1. PtSnS2 in Pc: r2SCAN+rVV10 formation enthalpy -0.5 eV per atom
2. SiC in R-3m: r2SCAN+rVV10 formation enthalpy 0.1 eV per atom; vs observed: SiC (phase not stated): formation enthalpy = -15 kcal/mol (298 K)